RhCl(PF3)2 adsorbed on Rh(111) precovered with 6.4 CH3 per nm², 1.57 nm² cell; rev-vdW-DF2 (remark: this method missed its lab check on clean surfaces); surface binding energy of the adsorbate, E_b (negative if bound) -2.82 eV
monoclinic As2Se3 in P21/c, Ge on Se's site, on the 4e site with 2 As neighbours at a mean 2.43 Å; DD-RSH-CAM; nearest-neighbour Ge–As distance, charge state -2 2.49 Å; distance of the Ge atom from the lattice site, charge -2 0.63 Å
O vacancy decorated with 2 H atoms near the amorphous SiO2/amorphous InGaZnO4 interface, z = 0.3 Å into amorphous SiO2, with z = 0 at interface 1; DFT (r2SCAN) (remark: one site in one model; shallow levels aren't counted; the passivant doesn't stay bonded at the defect; its depth differs with its charge); most stable defect charge state with the Fermi energy at the amorphous InGaZnO4 valence-band edge 4 e; stable charge state at the CBM of amorphous InGaZnO4 2 e
amorphous Si36F8O68 representing fluorosilicate glass (SiOF) with 7 at.% F, reaction Si-F + HF → Si-F + HF of one molecule with one Si-F bond, at one 1.59 Å Si–F bond selected for a low product energy, attacked Si coordinated by 1 F and 3 O, leaving F by 1 Si; PBE0-D3(BJ) on r2SCAN+rVV10 geometries (remark: the same calculation in r2SCAN+rVV10 missed its lab check on reaction energies; the glass is a bond-switching model; an exchange, so it measures only a rearrangement of the glass); reaction energy (relative to the gas-phase molecule and pristine glass, by-product in the gas phase, negative if exothermic) 0.00 eV
β-Si3N4(0001) with 6.0 NH2 and 6.0 NH per nm², reaction N-H* + N-SiHCl2* → (N)2SiHCl* + HCl (later ligand exchange; following N-H* + SiHCl3 → N-SiHCl2* + HCl; the grafted Si is bonded to one NH of the surface), 1.50 nm² cell; ωB97M-V//r2SCAN+rVV10 (remark: not checked against measurements); reaction energy to the separated products 1.86 eV; ΔE_rxn (separated products, best site found) 1.02 eV; energy of reaction to the adsorbed products (desorption not included) 1.10 eV; energy needed to release the adsorbed product into the gas phase 0.76 eV
isolated system of one neutral manganese atom and one neutral cobalt atom, lowest potential curve found, separated-atom asymptote set to zero; scalar-relativistic PBE0 (remark: not checked against measurements); pair interaction energy at an interatomic distance of 0.25 Å 7359.9 eV; pair interaction energy at an interatomic distance of 0.3 Å 4731.7 eV; pair interaction energy at an interatomic distance of 0.35 Å 3212.9 eV; pair interaction energy at an interatomic distance of 0.4 Å 2279.8 eV; pair interaction energy at an interatomic distance of 0.45 Å 1597.0 eV; pair interaction energy at an interatomic distance of 0.5 Å 1110.1 eV
cubic InSb in No. 216, [110] tensile deformation with full transverse and shear relaxation; DFT (r2SCAN); energy relative to the unstrained structure at 15% tensile strain 110.7 meV/atom; energy relative to the unstrained structure at 17.5% tensile strain 142.5 meV/atom; energy relative to the unstrained structure at 20% tensile strain 175.4 meV/atom; energy relative to the unstrained structure at 22.5% tensile strain 208.1 meV/atom; energy relative to the unstrained structure at 23.8% tensile strain 224.0 meV/atom; energy relative to the unstrained structure at 25% tensile strain 238.9 meV/atom
AlCpCl2 adsorbed on Al/Ir-terminated IrAl(110); r2SCAN+rVV10//rev-vdW-DF2 (remark: the same calculation in rev-vdW-DF2 missed its lab check); surface binding energy of the adsorbate, E_b (negative if bound) -3.56 eV; formation energy (reference phases: Al(s), CH4(g), HCl(g), H2(g)) 0.66 eV
bare W(110), ZrCl4 adsorbed on a full inhibitor layer of butanethiol (bound by BuSH → C4H9* + S* + ½ H2; 2.7 per nm²), 1.48 nm² cell; transition-state theory on rev-vdW-DF2//r2SCAN+rVV10 (remark: not checked against measurements; with estimated vibrations); E_a(molecular desorption, 250 °C) in the Arrhenius rate law 0.75 eV; 150 °C rate constant for desorption as the intact molecule, as log10(k/s⁻¹) 8.7; 250 °C rate constant for desorption as the intact molecule, as log10(k/s⁻¹) 10.5; 350 °C rate constant for desorption as the intact molecule, as log10(k/s⁻¹) 11.6
the reaction iPr-dad* → CH3CH(CH3)NCHCHNC(CH3)CH3* + H* on Ni/Si-terminated NiSi(111), iPr-dad: 1,4-diisopropyl-1,4-diazabutadiene; harmonic transition-state theory on optB88-vdW//rev-vdW-DF2 (remark: the same calculation in rev-vdW-DF2 missed its lab check on barriers; the surface itself rearranges); log₁₀ of the forward rate constant k_f (s⁻¹) at 200 °C 1.1; log₁₀ of the forward rate constant k_f (s⁻¹) at 300 °C 3.2; log₁₀ of the forward rate constant k_f (s⁻¹) at 400 °C 4.8; log10 k_b (s⁻¹ per site, unit coverages) at 300 °C 3.7
gas-phase dissociative electron attachment e⁻ + SiH2(NHtBu) → SiH(NHtBu)⁻ + H; PBE0-D3(BJ)//ωB97X-D3(BJ) (remark: not checked against measurements); thermodynamic threshold (T = 0 K) 2.10 eV
orthorhombic RhLaGe2 in No. 63, r2SCAN-optimized geometry with lattice parameters c < a < b; HSE06 + Boltzmann transport with a constant relaxation time (remark: the same calculation in r2SCAN missed its lab check on Hall coefficients for a constant mean free path; a component's sign depends on the scattering that is assumed; so anisotropic that a polycrystal's value can lie far from the mean); ordinary R_H (B ∥ a, B → 0, 295 K) 3.90 ×10⁻¹⁰ m³/C; 295 K ordinary Hall coeff. (low field, B along b, − for electrons, + for holes) 0.271 ×10⁻¹⁰ m³/C; weak-field ordinary Hall constant at 295 K for a c-axis field (positive if hole-like) 1.37 ×10⁻¹⁰ m³/C; orientation-averaged normal Hall coefficient at 295 K (low field, negative for n-type conduction) 1.85 ×10⁻¹⁰ m³/C